Computed values

When rutile-type PdF2 (P42/mnm) (started as Pnnm) is calculated with SCAN+rVV10, the DOS within ~0.2 eV of E<sub>F</sub> is 0.789 states/eV per atom and the energy relative to the rutile phase is 0.00 meV per atom.
When K<sub>3</sub>Ag<sub>3</sub>SbAs (R3m, No. 160) (at 3 GPa) is calculated with r2SCAN, the calculated electronic band gap is 1.19 eV.
We ran rSCAN on Ti3Fe2Pt (P4/mmm) and found that its mean atomic volume is 13.6 Å³/atom.
We ran PET-OMat-S (machine-learned potential) on beta-Si<sub>3</sub>N<sub>4</sub> (-2.4% uniaxial strain along [0001]) and found that its strain-induced change in total energy is 9.338 meV per atom and its axial stress under uniaxial loading (tensile positive) is -11.98 GPa.